Calculated properties

crystal	space group	theory	result
La₂Ir₃ZnAs₄	P4̄m2	DFT-r2SCAN	electrons per atom (filled shells, Zn 3d) 9.9; band centre from the Fermi level (filled shells, Zn 3d) -8.02 eV; electrons per atom (filled shells, As 4s) 1.6; band centre from the Fermi level (filled shells, As 4s) -12.04 eV; electrons per atom (filled shells, As 4p) 3.5; band centre from the Fermi level (filled shells, As 4p) -4.51 eV
FrGaGe	P6̄m2	DFT-r2SCAN	electrons per atom (filled shells, Ge 4p) 3.1; band centre from the Fermi level (filled shells, Ge 4p) -2.31 eV
Zr₄IrC₂	Cmcm	DFT-r2SCAN	electrons per atom (filled shells, Zr 4d) 2.9; band centre from the Fermi level (filled shells, Zr 4d) -2.45 eV; electrons per atom (filled shells, Ir 5d) 7.9; band centre from the Fermi level (filled shells, Ir 5d) -3.07 eV; electrons per atom (filled shells, C 2p) 3.3; band centre from the Fermi level (filled shells, C 2p) -2.76 eV
Ba₂InGa₃Sn₄	P4̄m2	DFT-r2SCAN	electrons per atom (filled shells, Ba 5p) 6.0; band centre from the Fermi level (filled shells, Ba 5p) -14.47 eV; electrons per atom (filled shells, In 5s) 1.3; band centre from the Fermi level (filled shells, In 5s) -5.63 eV; electrons per atom (filled shells, In 5p) 2.1; band centre from the Fermi level (filled shells, In 5p) -3.65 eV
Zr₃Ru₄Zn	R3̄m	DFT-r2SCAN	electrons per atom (filled shells, Zr 4d) 3.0; band centre from the Fermi level (filled shells, Zr 4d) -2.57 eV; electrons per atom (filled shells, Ru 4d) 7.5; band centre from the Fermi level (filled shells, Ru 4d) -2.16 eV; electrons per atom (filled shells, Zn 3d) 9.9; band centre from the Fermi level (filled shells, Zn 3d) -6.78 eV
Ca2PdCu	P21/m	DFT-r2SCAN	electrons per atom (filled shells, Pd 4d) 9.7; band centre from the Fermi level (filled shells, Pd 4d) -2.99 eV; electrons per atom (filled shells, Cu 3d) 9.9; band centre from the Fermi level (filled shells, Cu 3d) -2.83 eV
YMg14Cu	Amm2	DFT-r2SCAN	electrons per atom (filled shells, Y 4d) 3.0; band centre from the Fermi level (filled shells, Y 4d) -1.34 eV; electrons per atom (filled shells, Cu 3d) 9.8; band centre from the Fermi level (filled shells, Cu 3d) -2.89 eV
K₄Np₃MoO₁₂	C2/m	r2SCAN+U	electrons per atom (filled shells, Mo 4d) 4.0; band centre from the valence band top (filled shells, Mo 4d) -2.59 eV; electrons per atom (filled shells, O 2p) 4.7; band centre from the valence band top (filled shells, O 2p) -3.15 eV
AmI2	P21/c	r2SCAN+rVV10	electrons per atom (filled shells, Am 6d) 1.5; electrons per atom (filled shells, Am 5f) 7.0; band centre from the valence band top (filled shells, Am 5f) -0.22 eV; electrons per atom (filled shells, I 5p) 5.2; band centre from the valence band top (filled shells, I 5p) -3.76 eV
NiPtS₄	C2/m	r2SCAN+rVV10	electrons per atom (filled shells, Ni 3d) 8.5; band centre from the Fermi level (filled shells, Ni 3d) -3.24 eV; electrons per atom (filled shells, Pt 5d) 8.2; band centre from the Fermi level (filled shells, Pt 5d) -4.68 eV; electrons per atom (filled shells, S 3p) 4.4; band centre from the Fermi level (filled shells, S 3p) -3.97 eV
La₃Ni₂In₃	P6̄2m	DFT-r2SCAN	electrons per atom (filled shells, In 5s) 1.2; band centre from the Fermi level (filled shells, In 5s) -5.37 eV; electrons per atom (filled shells, In 5p) 2.0; band centre from the Fermi level (filled shells, In 5p) -1.89 eV
V₂IrPd	Pmmn	DFT-r2SCAN	electrons per atom (filled shells, V 3d) 3.8; band centre from the Fermi level (filled shells, V 3d) -1.93 eV; electrons per atom (filled shells, Ir 5d) 8.0; band centre from the Fermi level (filled shells, Ir 5d) -3.39 eV; electrons per atom (filled shells, Pd 4d) 9.1; band centre from the Fermi level (filled shells, Pd 4d) -4.01 eV
MgRh₅Zn₆	Immm	DFT-r2SCAN	electrons per atom (filled shells, Rh 4d) 8.8; band centre from the Fermi level (filled shells, Rh 4d) -2.07 eV; electrons per atom (filled shells, Zn 3d) 10; band centre from the Fermi level (filled shells, Zn 3d) -7.00 eV
Cs₂Ni₃Te₄	Fmmm	r2SCAN+rVV10	electrons per atom (filled shells, Cs 5p) 6.0; band centre from the valence band top (filled shells, Cs 5p) -9.39 eV; electrons per atom (filled shells, Ni 3d) 9.0; band centre from the valence band top (filled shells, Ni 3d) -1.50 eV; electrons per atom (filled shells, Te 5s) 1.8; band centre from the valence band top (filled shells, Te 5s) -11.63 eV
Zr₂TaB₆	P6/mmm	DFT-r2SCAN	electrons per atom (filled shells, Zr 4d) 3.0; band centre from the Fermi level (filled shells, Zr 4d) -4.36 eV; electrons per atom (filled shells, Ta 5d) 3.8; band centre from the Fermi level (filled shells, Ta 5d) -4.40 eV; electrons per atom (filled shells, B 2p) 2.5; band centre from the Fermi level (filled shells, B 2p) -5.67 eV
Y₂AgIn₂	P4/mbm	DFT-r2SCAN	electrons per atom (filled shells, In 5p) 2.5; band centre from the Fermi level (filled shells, In 5p) -2.03 eV
BiAs	R3m	r2SCAN+rVV10	electrons per atom (filled shells, Bi 6s) 1.9; band centre from the Fermi level (filled shells, Bi 6s) -10.96 eV; electrons per atom (filled shells, Bi 6p) 2.7; band centre from the Fermi level (filled shells, Bi 6p) -3.58 eV; electrons per atom (filled shells, As 4s) 1.8; band centre from the Fermi level (filled shells, As 4s) -10.68 eV
BaAuO₂	P6₃/mmc	DFT-r2SCAN	electrons per atom (filled shells, Ba 5p) 5.9; band centre from the Fermi level (filled shells, Ba 5p) -11.19 eV; electrons per atom (filled shells, Au 5d) 9.1; band centre from the Fermi level (filled shells, Au 5d) -3.48 eV; electrons per atom (filled shells, O 2p) 5.1; band centre from the Fermi level (filled shells, O 2p) -2.81 eV
La₃CuSi₂	Pnma	DFT-r2SCAN	electrons per atom (filled shells, La 5d) 2.1; band centre from the Fermi level (filled shells, La 5d) -1.83 eV; electrons per atom (filled shells, La 4f) 0.1; band centre from the Fermi level (filled shells, La 4f) -1.37 eV; electrons per atom (filled shells, Cu 3d) 9.7; band centre from the Fermi level (filled shells, Cu 3d) -3.39 eV
CaSc2Ru	P4/mmm	DFT-r2SCAN	electrons per atom (filled shells, Sc 3d) 1.8; band centre from the Fermi level (filled shells, Sc 3d) -1.71 eV; electrons per atom (filled shells, Ru 4d) 7.5; band centre from the Fermi level (filled shells, Ru 4d) -2.28 eV
Pd₂InSn	Imma	DFT-r2SCAN	electrons per atom (filled shells, Sn 5s) 1.4; band centre from the Fermi level (filled shells, Sn 5s) -7.25 eV; electrons per atom (filled shells, Sn 5p) 2.5; band centre from the Fermi level (filled shells, Sn 5p) -3.46 eV
La6PdZn	I4/mmm	DFT-r2SCAN	electrons per atom (filled shells, La 5d) 2.3; band centre from the Fermi level (filled shells, La 5d) -1.14 eV; electrons per atom (filled shells, La 4f) 0.1; band centre from the Fermi level (filled shells, La 4f) -0.89 eV; electrons per atom (filled shells, Pd 4d) 9.2; band centre from the Fermi level (filled shells, Pd 4d) -3.06 eV
Sc₂HfTiP₄	P2/m	DFT-r2SCAN	electrons per atom (filled shells, Sc 3d) 1.9; band centre from the Fermi level (filled shells, Sc 3d) -3.26 eV; electrons per atom (filled shells, Hf 5d) 3.0; electrons per atom (filled shells, Ti 3d) 2.8; band centre from the Fermi level (filled shells, Ti 3d) -2.82 eV; electrons per atom (filled shells, P 3p) 4.0
IrPdSn₂	Pmc2₁	DFT-r2SCAN	electrons per atom (filled shells, Ir 5d) 8.2; band centre from the Fermi level (filled shells, Ir 5d) -2.73 eV; electrons per atom (filled shells, Pd 4d) 9.3; band centre from the Fermi level (filled shells, Pd 4d) -3.48 eV; electrons per atom (filled shells, Sn 5s) 1.4; band centre from the Fermi level (filled shells, Sn 5s) -7.71 eV
Sc₃MgGa₂	P4/mmm	DFT-r2SCAN	electrons per atom (filled shells, Sc 3d) 2.0; band centre from the Fermi level (filled shells, Sc 3d) -1.54 eV; electrons per atom (filled shells, Ga 4s) 1.3; band centre from the Fermi level (filled shells, Ga 4s) -6.67 eV; electrons per atom (filled shells, Ga 4p) 2.5; band centre from the Fermi level (filled shells, Ga 4p) -2.49 eV
La₂NiRh	Amm2	DFT-r2SCAN	electrons per atom (filled shells, La 5d) 2.2; band centre from the Fermi level (filled shells, La 5d) -2.16 eV; electrons per atom (filled shells, La 4f) 0.2; band centre from the Fermi level (filled shells, La 4f) -1.77 eV; electrons per atom (filled shells, Ni 3d) 8.9; band centre from the Fermi level (filled shells, Ni 3d) -1.72 eV
SrReH₉	P6₃/mmc	DFT-r2SCAN	electrons per atom (filled shells, Re 5d) 6.1; band centre from the valence band top (filled shells, Re 5d) -2.05 eV; electrons per atom (filled shells, H 1s) 1.2; band centre from the valence band top (filled shells, H 1s) -2.16 eV
BaPd₅Sb₃	Cmcm	DFT-r2SCAN	electrons per atom (filled shells, Sb 5p) 3.6; band centre from the Fermi level (filled shells, Sb 5p) -3.67 eV
Y₂Zn₅Al	Cmcm	DFT-r2SCAN	electrons per atom (filled shells, Y 4d) 2.6; band centre from the Fermi level (filled shells, Y 4d) -1.90 eV; electrons per atom (filled shells, Zn 3d) 10; band centre from the Fermi level (filled shells, Zn 3d) -7.37 eV; electrons per atom (filled shells, Al 3p) 3.0; band centre from the Fermi level (filled shells, Al 3p) -1.99 eV
BaPuN₂	P6₃/mmc	DFT-r2SCAN	electrons per atom (filled shells, Ba 5p) 5.9; band centre from the Fermi level (filled shells, Ba 5p) -13.26 eV; electrons per atom (filled shells, Pu 6d) 1.7; band centre from the Fermi level (filled shells, Pu 6d) -2.67 eV; electrons per atom (filled shells, Pu 5f) 5.0; band centre from the Fermi level (filled shells, Pu 5f) -1.23 eV
KCuO₂	Cmcm	DFT-r2SCAN	electrons per atom (filled shells, K 3p) 6.0; band centre from the valence band top (filled shells, K 3p) -12.22 eV; electrons per atom (filled shells, Cu 3d) 9.0; band centre from the valence band top (filled shells, Cu 3d) -3.10 eV; electrons per atom (filled shells, O 2p) 5.0; band centre from the valence band top (filled shells, O 2p) -2.52 eV
Ba₂Ga₃Al₄Ge	P4̄m2	DFT-r2SCAN	electrons per atom (filled shells, Ba 5p) 5.9; band centre from the Fermi level (filled shells, Ba 5p) -13.76 eV; electrons per atom (filled shells, Ga 4s) 1.1; band centre from the Fermi level (filled shells, Ga 4s) -6.58 eV; electrons per atom (filled shells, Ga 4p) 2.5; band centre from the Fermi level (filled shells, Ga 4p) -2.84 eV